First-principles data

According to PBEsol on HSE06 geometries, the complex formed by a N dopant on an O site and a Cu interstitial defect in α-Al2O3 (charge +3, spin 3/2, about C1 symmetry, nucleus: O with 4 Al at 1.89 to 2.17 Å and 1 Cu at 1.93 Å, 2.75 Å from the atom with the most spin) has a ¹⁷O Fermi contact term of -12.5 MHz, an anisotropic ¹⁷O hyperfine coupling constant b (A∥ = a + 2b) of -9.33 MHz and a Voronoi spin population of the atom of 0.167 electrons.

According to HSE06 hybrid DFT, the complex formed by a Mg dopant on a Zr site and a Ta dopant on a Zr site in monoclinic ZrO2 (space group P21/c) (charge -2, spin 1/2, about C1 symmetry, nucleus: O with 1 Ta at 2.02 Å and 2 Zr at 2.09 to 2.14 Å, 2.02 Å from the atom with the most spin) has a ¹⁷O Fermi contact term of 3.86 MHz, an anisotropic ¹⁷O hyperfine coupling constant b (A∥ = a + 2b) of -2.72 MHz, a nuclear quadrupole coupling constant of ¹⁷O of -1.58 MHz, an asymmetry parameter η of 0.77, a Voronoi spin population of the atom of 0.031 electrons and a spin-up minus spin-down s occupation in the atom's PAW sphere of -0.001 electrons.

According to r2SCAN on HSE06 geometries, the complex formed by a Si antisite on the Hf site and a H interstitial defect in hafnon (HfSiO4) (charge +2, spin 1/2, about C1 symmetry, nucleus: O with 1 Si at 1.64 Å and 2 Hf at 2.16 to 2.23 Å, 2.5 Å from the atom with the most spin) (remark: in a test radical the isotropic part was over 25% off the all-electron value) has a ¹⁷O Fermi contact term of -25.8 MHz and an anisotropic ¹⁷O hyperfine coupling constant b (A∥ = a + 2b) of -23.6 MHz.

At the PBEsol on HSE06 geometries level, the complex formed by a Ba dopant on a Hf site and a W dopant on a Hf site in monoclinic HfO2 (space group P21/c) (charge +1, spin 1/2, about C1 symmetry, nucleus: O with 3 Hf at 2.01 to 2.88 Å, 1 O at 2.03 Å and 1 Ba at 2.45 Å, 2.03 Å from the atom with the most spin) (remark: a lower, rearranged state exists) shows a ¹⁷O Fermi contact term of -46.9 MHz, an anisotropic ¹⁷O hyperfine coupling constant b (A∥ = a + 2b) of -63.4 MHz, a nuclear quadrupole coupling constant of ¹⁷O of -5.18 MHz and a Voronoi spin population of the atom of 0.389 electrons.

According to HSE06 hybrid DFT, Al on Y's site in cubic Y2O3 (space group Ia-3) (charge -1, spin 1/2, on the Y site with 6 O at a mean 2.28 Å, about C1 symmetry, nucleus: O with 1 Al at 1.85 Å and 3 Y at 2.42 to 2.47 Å, 2.47 Å from the atom with the most spin) has a ¹⁷O Fermi contact term of -20.2 MHz, an anisotropic ¹⁷O hyperfine coupling constant b (A∥ = a + 2b) of -2.16 MHz, a nuclear quadrupole coupling constant of ¹⁷O of -2.47 MHz, an asymmetry parameter η of 0.46, a Voronoi spin population of the atom of 0.042 electrons and a spin-up minus spin-down s occupation in the atom's PAW sphere of 0.002 electrons.

At the HSE06 hybrid DFT level, Ga on Ge's site next to a vacancy of O in rutile GeO2 (space group P42/mnm) (charge 0, spin 1/2, about Cs symmetry, nucleus: O with 2 Ge at 1.86 to 1.88 Å and 1 Ga at 1.89 Å, 1.86 Å from the atom with the most spin) (remark: this charge is never the stable one) shows a ¹⁷O Fermi contact term of -130 MHz, an anisotropic ¹⁷O hyperfine coupling constant b (A∥ = a + 2b) of -11.5 MHz, a nuclear quadrupole coupling constant of ¹⁷O of 8.13 MHz, an asymmetry parameter η of 0.46, a Voronoi spin population of the atom of 0.082 electrons and a spin-up minus spin-down s occupation in the atom's PAW sphere of 0.014 electrons.

At the HSE06 hybrid DFT level, the complex formed by a Mg dopant on a Hf site and a W dopant on a Hf site in Hf1 O4 Zr1 (space group Pc) (polar orthorhombic phase, Hf and Zr in alternate (001) planes, charge -2, spin 1, about C1 symmetry, nucleus: O with 1 W at 2.02 Å and 2 Zr at 2.06 to 2.16 Å, 2.02 Å from the atom with the most spin) shows a ¹⁷O Fermi contact term of 1.03 MHz, an anisotropic ¹⁷O hyperfine coupling constant b (A∥ = a + 2b) of 2.85 MHz, a nuclear quadrupole coupling constant of ¹⁷O of -2.60 MHz, an asymmetry parameter η of 0.22, a Voronoi spin population of the atom of 0.066 electrons and a p-projected spin magnetization within the atom's PAW sphere of 0.019 electrons.

According to DD-PBE0 on HSE06 geometries, a Mn dopant on a Ti site in tetragonal SrTiO3 (space group I4/mcm) (charge -1, spin 2, about C1 symmetry, nucleus: O with 1 Mn at 1.92 Å, 1 Ti at 1.96 Å and 4 Sr at 2.70 to 2.79 Å, 1.92 Å from the atom with the most spin) (remark: some of the distortion may be the host's own) has a ¹⁷O Fermi contact term of -0.11 MHz, an anisotropic ¹⁷O hyperfine coupling constant b (A∥ = a + 2b) of 1.64 MHz, a nuclear quadrupole coupling constant of ¹⁷O of -3.22 MHz and a Voronoi spin population of the atom of 0.025 electrons.

At the r2SCAN on HSE06 geometries level, the complex formed by a C dopant on an O site and a Ge dopant on a Ga site in beta-Ga2O3 (space group C2/m) (charge 0, spin 1/2, on the Ga site with 4 O at a mean 1.84 Å and the O site with 3 Ga at a mean 1.87 Å, about C1 symmetry, nucleus: O with 1 Ge at 1.81 Å and 3 Ga at 2.03 to 2.22 Å, 2.96 Å from the atom with the most spin) (remark: in a test radical the isotropic part was over 25% off the all-electron value) shows a ¹⁷O Fermi contact term of -6.86 MHz and an anisotropic ¹⁷O hyperfine coupling constant b (A∥ = a + 2b) of -2.02 MHz.

At the DD-PBE0 on HSE06 geometries level, an Os dopant on a Ti site in rutile TiO2 (charge 0, spin 1, about D2h symmetry, nucleus: O with 3 Ti at 1.90 to 1.99 Å, 5.39 Å from the atom with the most spin, mean of 4 alike) shows a ¹⁷O Fermi contact term of -0.30 MHz, an anisotropic ¹⁷O hyperfine coupling constant b (A∥ = a + 2b) of -0.26 MHz and a Voronoi spin population of the atom of 0.003 electrons.

At the HSE06 hybrid DFT level, the complex formed by a P dopant on a Si site and a S dopant on an O site in alpha-quartz SiO2 (space group P3221) (charge 0, spin 1/2, about C1 symmetry, nucleus: O with 1 P at 1.59 Å and 1 Si at 1.63 Å, 1.59 Å from the atom with the most spin) (remark: this charge is never the stable one) shows a ¹⁷O Fermi contact term of -21.0 MHz, an anisotropic ¹⁷O hyperfine coupling constant b (A∥ = a + 2b) of -2.25 MHz, a nuclear quadrupole coupling constant of ¹⁷O of -7.63 MHz, an asymmetry parameter η of 0.28, a Voronoi spin population of the atom of 0.014 electrons and a spin-up minus spin-down s occupation in the atom's PAW sphere of 0.002 electrons.

According to DD-PBE0 on HSE06 geometries, La on Zr's site next to N on O's site in ZrSiO4 (space group I41/amd) (charge 0, spin 1, about Cs symmetry, nucleus: O with 1 Si at 1.60 Å and 2 Zr at 2.14 to 2.27 Å, 2.69 Å from the atom with the most spin, mean of 2 alike) (remark: the ground state is unsure) has a ¹⁷O Fermi contact term of -2.10 MHz, an anisotropic ¹⁷O hyperfine coupling constant b (A∥ = a + 2b) of -3.01 MHz and a Voronoi spin population of the atom of 0.032 electrons.

According to PBEsol on HSE06 geometries, W on In's site next to Zn on Ga's site in InGaZnO4 (space group P2/m) (Ga and Zn ordered in rows, charge 0, spin 1, on the In site with 6 O at a mean 2.19 Å, about Cs symmetry, nucleus: O with 1 W at 2.03 Å, 1 Zn at 2.05 Å and 2 In at 2.19 to 2.24 Å, 2.03 Å from the atom with the most spin, mean of 2 alike) (remark: sensitive to the k-mesh) has a ¹⁷O Fermi contact term of -5.45 MHz, an anisotropic ¹⁷O hyperfine coupling constant b (A∥ = a + 2b) of -2.23 MHz, a nuclear quadrupole coupling constant of ¹⁷O of 0.44 MHz and a Voronoi spin population of the atom of 0.049 electrons.